Simulation summary

At the r2SCAN+rVV10 level, a Cl atom (bonded to Si; Cl-Si 2.36 Å; one of 2 alike) of intact adsorbed SiMeCl3 on amorphous Al2O3 with 7.2 OH groups/nm² (adsorption density 0.90 nm⁻²) (remark: one small patch, and a learned potential made the glass; the surface is metastable, as it has a lower form; at best metastable, as a reacted form is lower; a bond of the surface opens) shows a height above the adsorbate-free surface's top heavy atom of 0.4 Å. According to r2SCAN+rVV10, a C atom (in a molecule with no bond to the surface; bonded to N and 2 C; C-N 1.36 Å, C-C 1.39 to 1.41 Å) of intact adsorbed benzotriazole on amorphous SiO2 with 4.1 OH groups/nm² (adsorption density 0.69 nm⁻²) (remark: one small patch, and a learned potential made the glass; the surface is metastable, as it has a lower form) has a height above the adsorbate-free surface's top heavy atom of -0.9 Å.